Computed values

compound	case	functional	remark	vertical level above valence band of β-Ga2O3 (charge 0 to +1) [eV]	relaxation energy after the vertical transition (charge 0 to +1) [eV]	mass-weighted displacement ΔQ between the charge states (+1/0) [amu^½ Å]
near-interface O vacancy in a-Al2O3/β-Ga2O3(-201)	d = 3.4 Å from interface 2 into a-Al2O3, local coordination 3 × Al	HSE	one site in one model; a metastable level; this method missed its lab check; includes rebonding	1.69	2.07	7.2